Compound, System, Functional, F(2p) character of the attached electron's orbital at the anion's equilibrium geometry [%]
gaseous n-C3F7OCF=CF2, name: perfluoro(propyl vinyl ether), ωB97M-V//ωB97X-D3(BJ), 11